DFT results

At the HSE level, Sr6PbO8 (space group Fm-3m) shows a calculated E$_g$ of 3.02 eV.

According to r2SCAN+rVV10, orthorhombic Cl$_2$KO$_4$Sb$_3$ (space group Amm2) has a V/N of 17.9 Å3/atom.

At the HSE level, sinoite (disilicon dinitride oxide) shows a calculated E$_g$ of 6.58 eV.

According to r2SCANh, of the electrons alone, at long wavelengths, rhombohedral titanium oxide Ti$_8$O$_{13}$ (space group R-3) has a Δn of 0.081 and a refractive index (RI) of 3.756.

According to r2SCAN+rVV10, RbK2Ag3As2 (space group R-3m, no. 166) has a net magnetization of 0.00 Bohr magnetons per atom.

According to r²SCAN, tetragonal intermetallic Sc$_2$ZrCd (space group P4/mmm) has a calculated E$_g$ of 0.00 eV.

According to HISS, BeAl2SiN4 (space group Pc) has a HISS-predicted energy gap of 7.18 eV and a calculated difference between the lowest direct and fundamental band gaps (E$_{dir}$ − E$_g$) in HISS of 0.14 eV.

At the r2SCAN+rVV10 level, orthorhombic perovskite barium zirconium sulfide(100) surface shows an IP of 6.18 eV.

At the r2SCAN+rVV10 level, monoclinic titanium iron silicide Ti$_2$FeSi$_2$ (space group C2/m) shows a formation energy from the elements of -0.66 eV per atom.

According to r²SCAN, monoclinic intermetallic LaAu$_2$Al$_3$ (space group C2/m) has a V/N of 20.0 Å3/atom.

At the HISS level, tetragonal silver zinc gallium selenide AgZn$_2$GaSe$_4$ (space group I-42m) shows a HISS-predicted energy gap of 2.27 eV and a calculated difference between the lowest direct and fundamental band gaps (E$_{dir}$ − E$_g$) in HISS of 0.00 eV.

At the r²SCAN level, orthorhombic iron cobalt silicide Fe$_2$Co$_5$Si (space group Pbam) shows a V/N of 11.0 Å3/atom.

At the r2SCAN+rVV10 level, rhombohedral yttrium scandium selenide YScSe$_2$ (space group R3m) shows a net magnetization of 0.00 Bohr magnetons per atom.

According to perturbation theory (r2SCAN), RbMg4P3 (space group P4/mmm) has a high-frequency dielectric constant ε$_∞$ used in the AMSET calculation of 5.8.

According to r2SCAN+rVV10, zinc-blende beryllium polonide has a r2SCAN Boltzmann-transport lattice thermal conductivity κ$_l$ along the best-conducting direction at 300 K of 53.77 W m⁻¹ K⁻¹.

According to r2SCAN+rVV10, monoclinic AsO$_2$Tl (space group Cc) has a crystal density of 7.05 g/cc, an energy relative to the most stable decomposition products of -11 meV per atom and an E$_{coh}$ per atom of 3.95 eV per atom.

At the r²SCAN level, the (10-11) surface of Y2Zn15Ga2 (space group R-3m) shows a specific surface energy of 1.15 J m⁻².

At the r2SCAN+U with the gap of HSE06, with independent particles level, rhombohedral strontium nickel oxide SrNi$_4$O$_8$ (space group R-3m) (gap: HSE06, wavelength: 341, period: 93, width: 28, height: 140) shows an optical constant n of the film at a wavelength of 341 nm of 3.25 and a film extinction coefficient at 341 nm of 1.12.

At the r2SCAN+rVV10 level, Ag2ZnSiTe4 (space group I-4) shows a r2SCAN Boltzmann-transport lattice thermal conductivity κ$_l$ along the best-conducting direction at 300 K of 1.04 W m⁻¹ K⁻¹.

According to r²SCAN, zircon scandium vanadate(110) surface has a specific surface energy of 0.85 J m⁻².

According to r²SCAN, thortveitite (Sc2Si2O7) (space group C2/m) has a bulk modulus K of 173 GPa.

At the derived from AMSET without the carriers' screening of phonons (r2SCAN's bands fitted to HSE06's, with spin-orbit coupling), and from the phonons' Boltzmann equation (r2SCAN) level, IrSbTe (space group P213) shows a ZT_max (n-type, T = 600 K, κ$_{ph}$ scaled from 300 K) of 0.138.

At the r²SCAN level, hexagonal hafnium gallium nitride Hf$_4$GaN$_2$(20-21) surface (space group P6$_3$/mmc) shows a specific surface energy of 1.94 J m⁻².

According to r²SCAN, hexagonal intermetallic LiYSn (space group P-62m) has a net magnetization of 0.00 Bohr magnetons per atom.

At the HSE level, rhombohedral zinc aluminum telluride Zn$_3$Al$_2$Te$_6$ (space group R3) shows an n-type Fermi surface complexity factor N$_v$*K* from HSE06 of 1.3, a HSE06 electron effective mass along the lightest direction of 0.37 m_0, a maximum eigenvalue of the electron effective mass tensor at the HSE06 level of 0.37 m_0, a minimum vertical separation between the two lowest conduction bands near the CBM (HSE06) of 0.07 eV, an assured HSE06 conduction-band complexity factor of 0.8 and an assured electron DOS mass m$_{de}$ calculated with the HSE06 hybrid functional of 0.20 m_0.

At the BSE on r2SCAN level, tetragonal ordered BeGe$_{0.5}$Si$_{0.5}$P$_2$ (space group I-4) (element: Be, site: Be2) shows a redshift of the first beryllium K-edge peak from the conduction band onset by the Bethe-Salpeter equation of -2.4 eV and a linear dichroism at the Be 1s absorption edge of 1.50 Mb.

According to r²SCAN, trigonal intermetallic TiTa$_6$Nb$_2$ (space group P-3m1) has a formation energy from the elements of 0.02 eV per atom.

At the r²SCAN level, Sr2CuGa3 (space group P6/mmm) shows a shear modulus of 22.3 GPa and a Young's modulus of elasticity of 58 GPa.

At the r²SCAN level, cubic intermetallic Sc$_4$PtAl (space group F-43m) shows a net transport spin polarization along the majority-spin direction of 12 %, a lowest plasma frequency ω$_p$ along any direction of 1.30 eV, a maximum directional plasma frequency ω$_p$,max of 1.30 eV, a product of bulk resistivity and electron mean free path of 42.8 10⁻¹⁶ Ω m², a resistivity times electron mean free path along the axis where the product is smallest of 42.8 10⁻¹⁶ Ω m² and a (ρλ)_max (worst axis) of 42.8 10⁻¹⁶ Ω m².

At the r2SCANh level, InB3O6 (space group C2) shows a formation energy from the elements of -2.39 eV per atom.

At the r²SCAN level, orthorhombic ordered TlTe$_{0.5}$S$_{1.5}$ (space group Pnma) shows a formation energy from the elements of -0.28 eV per atom.

According to a thermal average over PBEsol's bands (fitted to HSE06's), hexagonal aluminum monosulfide (space group P6$_3$/mmc) has a conductivity effective mass of holes from the HSE06 band structure of 0.767 m_0.